Computed values

PBEsol on r²SCAN+rVV10 geometries run on shorted capacitor of tetragonal (P4mm) PbZr0.5Ti0.5O3 (001) between Ru(0001) electrodes, 11 cation planes thick, ending in (Zr,Ti)O2, ordered alloy, hcp Ru strained to fit the film, abrupt single-domain model (remark: not checked against measurements) finished: out-of-plane internal field E_int in the film (positive if parallel to the polarization) = -1.1 MV/cm
r²SCAN ΔSCF on r²SCAN+rVV10 geometries run on clean h-La₂O₃(0001) surface, Cl atom (bonded to 2 La of the surface) of reacted Si2Cl6 (split into Cl4Si2 (on La and O) and 2 × Cl (on La)), surface coverage 0.83 nm⁻² (remark: not checked against measurements; other products may be lower) finished: Cl 2p3/2 CLS in the initial-state approximation, relative to Cl bonded to Si in isolated Si₂Cl₆ molecules = -2.96 eV
PBE0-D3(BJ)//ωB97X-D3(BJ) run on gaseous AsH2(hmds), name: (bis(trimethylsilyl)amino)arsine (remark: not checked against measurements) finished: vertical ionization energy = 8.31 eV, adiabatic ionisation potential (AIP) = 7.58 eV, electron affinity (adiabatic, anion in loosely held pieces) = 0.13 eV, vertical detachment energy of the anion (weakly bound fragments) = 2.11 eV
DFT-r2SCAN run on In-Ga-Zn oxide (amorphous, 4:1:1 metal atomic ratio), O atom (bonded to 4 In; 3.27 Å from the defect) at interstitial H (charge -1; as H on metal; nearest metals In at 1.8 Å, In at 2.1 Å, Zn at 3.0 Å, In at 3.1 Å and In at 3.4 Å) (remark: such values missed their lab check; a learned potential made the glass; usually not the lowest form at this charge) finished: ¹⁷O QCC (C_Q) = 2.40 MHz, EFG tensor asymmetry = 0.78
DD-PBE0 on HSE06 geometries run on cubic Y₂O₃, aluminum substituting for yttrium paired with a vacancy on the oxygen sublattice, charge -1, spin 1/2, on the Y site with 6 O at a mean 2.28 Å, about C1 symmetry, nucleus: Y with 5 O at 2.15 to 2.37 Å, 3.62 Å from the atom with the most spin (remark: hardly checked against measurements for such a metal; the orbital term is left out, and may be large; the isotropic part lacks core polarization) finished: ⁸⁹Y Fermi contact coupling a_iso = -26.3 MHz, axial component b of the ⁸⁹Y hyperfine tensor (where A∥ = a + 2b) = -3.02 MHz
RPBE//rev-vdW-DF2 run on reaction TiCl₄* + SiH₃* → TiCl₃* + SiH₃Cl* on Si/Ti-terminated C54-TiSi₂(131) (axes a < b < c) (remark: the saddle has no imaginary mode on a rigid slab; the barrier may be too low, as DFT didn't follow the whole path) finished: Ea relative to separately adsorbed reactants = 1.20 eV
DFT-PBEsol run on amorphous InGaZnO4 with 6.9 OH per nm², band of the O-H stretch of OH bonded to two Zn (one mode per cell) at the reacting site after the step O-H* + O-AlMe2* → (O)2AlMe* + CH4 (earlier: AlMe3 monomer binds at O-H and loses Me as CH4), 1.2 nm² cell (remark: not checked against measurements; one small patch, and a learned potential made the glass; another conformer than in r2SCAN+rVV10; the product may have lower forms) finished: IR band intensity per simulation cell (electric field along the surface normal) = 14 km/mol
DFT-r2SCAN run on TiO₂ [I4₁/amd], anatase structure, shear on the (001) plane along [010], all other stress components relaxed (remark: past the first instability in r2SCAN) finished: Cauchy shear stress at 21% shear strain = 6.25 GPa, Cauchy shear stress at 24.5% shear strain = 6.62 GPa, Cauchy shear stress at 26.2% shear strain = 6.50 GPa, Cauchy shear stress at 28% shear strain = 5.93 GPa
ωB97X-D3(BJ) run on ligand-transfer intermediate in the gas-phase reaction IrHF₅ + AlH₃ → IrH₂F₄ + AlH₂F, quartet state, no reacting bonds besides the old Ir-F and the new Al-F finished: d(Al–F) for the bond formed by the reaction = 1.78 Å, Mayer bond order of the new Al–F bond made by the reaction = 0.71
HSE06 on r²SCAN geometries run on amorphous ternary oxide containing indium and zinc in a mole ratio of 1 to 2, O atom (bonded to 1 In and 3 Zn; to 4 Zn without the defect; 3.24 Å from the defect) at interstitial H (charge -1; as a hydroxyl; nearest metals Zn at 2.4 Å, Zn at 2.4 Å, In at 2.6 Å, In at 2.7 Å and Zn at 2.7 Å) (remark: such values missed their lab check; a learned potential made the glass; it may ionize in a larger cell; metals trap two of the electrons, and in HSE06 such forms are almost never as stable as charge +1; includes a lasting rearrangement of the glass) finished: ¹⁷O QCC (C_Q) = -3.22 MHz
r²SCAN+rVV10 + harmonic transition-state theory on rescaled rev-vdW-DF2 geometries and vibrations run on O diffusing outward at the Pd(111) surface, adsorbate density 5.0 O nm⁻² (3/cell), subsurface-to-surface path of the weakest-bound atom between its lowest-energy sites, initial depth up to 2.15 Å, remaining adsorbates on the surface (remark: not checked against measurements) finished: log₁₀(k/s⁻¹) at 200 °C = 11.0, log₁₀(k/s⁻¹) at 300 °C = 11.3, log₁₀(k/s⁻¹) at 400 °C = 11.6
rev-vdW-DF2 run on β-Si₃N₄(0001) surface terminated with 6.0 NH₂ and 6.0 NH per nm², band of the N-H stretch of weakly hydrogen-bonded NH bonded to two Si (2 modes per cell) at the reacting site before the step Ru(chd)(CO)3 → Ru(chd)(CO)2* + CO (chd = 1,3-cyclohexadiene), 1.5 nm² surface cell (remark: not checked against measurements) finished: IR band intensity per simulation cell (electric field along the surface normal) = 25 km/mol
r²SCAN+rVV10 run on bare Cu(111), surface Cu atom (bonded to 9 Cu, and to Cl of the adsorbate; level with the adsorbate-free surface's top heavy atom; one of 3 alike) beside reacted WO2Cl2 (split into ClO2W (on Cu) and Cl (on Cu)), coverage 1.14 per nm² (remark: other products may be lower) finished: shortest Cu–Cu bond = 2.47 Å, length of the longest copper–copper bond = 2.60 Å, Cu–Cl(ads) bond length = 2.33 Å
PBEsol + harmonic transition-state theory on rescaled r²SCAN geometries and vibrations run on ZrB₂ [P6/mmm], Fᵢ diffusion, direction of maximum diffusivity, which lies in the (001) plane (remark: not checked against measurements; most of the impurity would be trapped at vacancies, so a measured diffusivity would be lower) finished: log₁₀ D (D in m²/s) at 100 °C = -23.2, log₁₀ D (D in m²/s) at 400 °C = -15.8, log₁₀ D (D in m²/s) at 800 °C = -12.3, effective activation energy of diffusivity, −kB d(ln D)/d(1/T), at 400 °C = 1.24 eV, base-10 logarithm of the Arrhenius prefactor for diffusion in m²/s at 400 °C = -6.5
rev-vdW-DF2 run on bare Ag(111), ordered monolayer of the phosphonic acid C2H7O3P (R-PO(OH)2 → RPO3H* + ½ H2, R = ethyl), 3.47 molecules per nm², 1 per cell (remark: this kind of calculation missed its lab check) finished: SAM thickness (uncoated surface's top atom to molecules' top atom, H atoms excluded) = 4.4 Å
DFT-HSE06 run on monoclinic ZrO₂ [P2₁/c], nitrogen substituting for oxygen paired with nitrogen substituting for oxygen, charge +2, spin 1, on the O site with 3 Zr at a mean 2.09 Å and the O site with 3 Zr at a mean 2.09 Å, about C1 symmetry, nucleus: O with 3 Zr at 2.04 to 2.14 Å, 3.29 Å from the atom with the most spin (remark: the ground state is unsure) finished: isotropic ¹⁷O hyperfine constant A_iso = -3.51 MHz, ¹⁷O anisotropic HFCC A_aniso (A∥ = A_iso + 2A_aniso) = -1.91 MHz, e²qQ/h for ¹⁷O = -0.70 MHz, asymmetry parameter of the electric-field-gradient (EFG) tensor = 0.58, Voronoi spin population of the atom = 0.021 electrons, s contribution to the site's PAW-sphere spin magnetisation = 0.001 electrons